Simulation summary

- Pt<sub>6</sub>Sr<sub>2</sub>BAs [I4mm, no. 107]: r2SCAN meta-GGA Re(ε) at 633 nm -1.4, ε″(633 nm) 24
- Pu<sub>2</sub>BiBa<sub>3</sub>O<sub>9</sub> [Cm, no. 8]: r2SCAN+U E<sub>form</sub> -2.93 eV per atom
- AlSc<sub>3</sub>N [Cmmm, no. 65]: r2SCAN meta-GGA N quadrupolar coupling constant C<sub>Q</sub> (absolute value) 0.208 MHz, maximum nitrogen nuclear quadrupole resonance (NQR) frequency 0.169 MHz
- Ta<sub>3</sub>FeS<sub>6</sub> [P6<sub>3</sub>22, no. 182]: r2SCAN meta-GGA site-projected magnetic moment of Fe 3.20 Bohr magnetons, site-projected magnetic moment of S 0.04 Bohr magnetons
- Sn<sub>2</sub>AgRhLa [P4/nmm, no. 129]: r2SCAN meta-GGA density of states at the Fermi level with spin-orbit coupling 0.46 per eV per atom
- Mo<sub>2</sub>InCsO<sub>8</sub> [P-3m1, no. 164]: r2SCAN meta-GGA CBM effective mass 5.20 m_e
- BeCaCl<sub>4</sub> [I4<sub>1</sub>/amd, no. 141]: HSE06 hybrid DFT calculated band-gap energy 7.47 eV
- Al<sub>5</sub>Pt<sub>4</sub>Sr<sub>2</sub> [Fmmm, no. 69]: r2SCAN meta-GGA spectral width of the indefinite-permittivity range 0.00 eV, average imaginary part of the interband relative permittivity (800–2500 nm) 42
- Al<sub>6</sub>Ir<sub>5</sub>Fe [Cmmm, no. 65]: r2SCAN meta-GGA resistivity–mean free path product along the worst axis 22.3 ×10⁻¹⁶ Ω m²
- C<sub>20</sub>H<sub>18</sub>N<sub>2</sub>O<sub>6</sub> [P-1, no. 2]: r2SCAN+rVV10 shifted to the HSE06 gap calculated absorption onset energy minus bandgap 0.10 eV, optical absorption edge at 10 μm⁻¹ (direct transitions only) 0.87 eV, η<sub>max</sub> of an ideal 0.5 μm thick solar cell (direct transitions only) 14.7 %
- MgCu2Zn [Fm-3m]: r2SCAN meta-GGA bare plasma frequency ω<sub>pl</sub> 8.99 eV, rms Fermi velocity ⟨v_F²⟩^(1/2) 12.8 ×10⁵ m/s, electrical resistivity times electron MFP 7.82 ×10⁻¹⁶ Ω m²
- CdKRb<sub>2</sub>F<sub>5</sub> [Immm, no. 71]: r2SCAN meta-GGA rubidium 4p occupation number per atom 6.0, rubidium 4p band centre (filled states only, valence band top at zero) -8.11 eV, potassium 3p occupation number per atom 6.0, potassium 3p band centre (filled states only, valence band top at zero) -11.46 eV, cadmium 4d occupation number per atom 9.9, cadmium 4d band centre (filled states only, valence band top at zero) -4.97 eV
- Al<sub>5</sub>InCa<sub>3</sub>Ba<sub>2</sub> [P-6m2, no. 187]: r2SCAN meta-GGA Re(ε) at 633 nm 0.55, ε″(633 nm) 16
- Sc<sub>2</sub>Se [P6<sub>3</sub>/mmc, no. 194]: r2SCAN meta-GGA unscreened Drude plasma energy 2.27 eV, minimum Drude plasma frequency over polarization directions 2.15 eV, lowest plasmon energy 16.11 eV, solar absorptance α<sub>s</sub> (opaque) 61 %, T<sub>vis</sub> of a 10 nm film 45 %, spectral width of the indefinite-permittivity range 0.00 eV
- AgLa<sub>2</sub>Sb [P4/mmm, no. 123]: r2SCAN+rVV10 μ_0M_s 0.086 T, DOS spin polarization at E<sub>F</sub> -1 %
- Ba3SrNb2O9 [P63/mmc]: r2SCAN meta-GGA barium 5p occupation number per atom 5.9, barium 5p band centre (filled states only, valence band top at zero) -11.07 eV, niobium 4d occupation number per atom 2.6, niobium 4d band centre (filled states only, valence band top at zero) -3.27 eV, oxygen 2p occupation number per atom 5.1, oxygen 2p band centre (filled states only, valence band top at zero) -1.82 eV
- CdTl<sub>4</sub>I<sub>6</sub> [P4/mnc, no. 128]: r2SCAN+rVV10 iodine 5p band centre (filled states only, valence band top at zero) -1.50 eV
- Al<sub>4</sub>Ga<sub>3</sub>Zn<sub>2</sub> [C2/m, no. 12]: r2SCAN meta-GGA R at λ = 450 nm 91 %, R at λ = 550 nm 90 %, R at λ = 633 nm 88 %, R at λ = 650 nm 88 %
- PdCsP<sub>2</sub>O<sub>7</sub> [C2, no. 5]: r2SCAN meta-GGA VB1–VB2 splitting in the spin channel of the VBM 0.56 eV
- Ba2FePtO6 [R-3m]: HSE06 hybrid DFT calculated band-gap energy 0.33 eV
- BaYbCu2P2 [P-3m1]: r2SCAN meta-GGA Cu–P nearest-neighbor distance 2.34 angstrom, Yb–P nearest-neighbor distance 2.98 angstrom, Ba–Cu nearest-neighbor distance 3.35 angstrom
- TlNaIBr [R3m, no. 160]: r2SCAN+rVV10 thallium 6s occupation number per atom 1.9, thallium 6s band centre (filled states only, valence band top at zero) -3.96 eV, thallium 6p occupation number per atom 0.9, iodine 5p occupation number per atom 5.4, iodine 5p band centre (filled states only, valence band top at zero) -1.31 eV, bromine 4p occupation number per atom 5.6
- Mn<sub>2</sub>PuSi<sub>2</sub> [I4/mmm, no. 139]: r2SCAN meta-GGA Pu-projected spin moment magnitude from a calculation with spin-orbit coupling 4.64 Bohr magnetons, Mn-projected spin moment magnitude from a calculation with spin-orbit coupling 3.33 Bohr magnetons
- KGdSiTe4 [P21]: r2SCAN+rVV10 atomic volume 34.4 Å³/atom
- AlCuCa<sub>2</sub> [Amm2, no. 38]: r2SCAN meta-GGA (remark: metallic, and in good metals electrons carry most of the heat) Pugh ratio (K/G) 2.68, longitudinal speed of sound 4.51 km/s, transverse sound velocity 2.25 km/s, average sound velocity 2.52 km/s, T<sub>D</sub> 252 K, minimum phonon thermal conductivity 0.57 W m-1 K-1
- TaAg<sub>3</sub>Se<sub>4</sub> [P-43m, no. 215]: r2SCAN+rVV10 EFG V<sub>zz</sub> (Ag) -4.31 ×10²¹ V/m², electric field gradient asymmetry η at the silver nucleus 0.00, EFG V<sub>zz</sub> (Ta) 0.00 ×10²¹ V/m², EFG V<sub>zz</sub> (Se) -4.55 ×10²¹ V/m², electric field gradient asymmetry η at the selenium nucleus 0.00
- NbTiBaNaO<sub>6</sub> [F-43m, no. 216]: r2SCAN meta-GGA Bader volume averaged over Na sites 8.9 Å^3, Bader volume averaged over Ba sites 20.1 Å^3, Bader volume averaged over Ti sites 6.9 Å^3, Bader volume averaged over Nb sites 8.8 Å^3, Bader volume averaged over O sites 13.4 Å^3
- Ga<sub>2</sub>La<sub>2</sub>Si [Cmcm, no. 63]: r2SCAN meta-GGA bare plasma frequency ω<sub>pl</sub> 2.86 eV, rms Fermi velocity ⟨v_F²⟩^(1/2) 4.10 ×10⁵ m/s, electrical resistivity times electron MFP 26.2 ×10⁻¹⁶ Ω m², ω<sub>p</sub>,min 1.76 eV, largest intraband plasma frequency 3.83 eV, resistivity–mean free path product along the best axis 14.3 ×10⁻¹⁶ Ω m²
- NiLaGe [I4<sub>1</sub>md, no. 109]: r2SCAN meta-GGA bulk modulus 94 GPa
- Al<sub>3</sub>Pt<sub>12</sub>Mo [P4/mmm, no. 123]: r2SCAN meta-GGA site-projected magnetic moment of Mo 0.67 Bohr magnetons
- KYTe2 [R-3m]: r2SCAN+rVV10 Pugh ratio (K/G) 1.58, longitudinal speed of sound 3.61 km/s, transverse sound velocity 2.12 km/s, average sound velocity 2.35 km/s, T<sub>D</sub> 214 K, minimum phonon thermal conductivity 0.41 W m-1 K-1
- AgPtSc [Cmcm, no. 63]: r2SCAN meta-GGA Re(ε) at 633 nm -2.0, ε″(633 nm) 17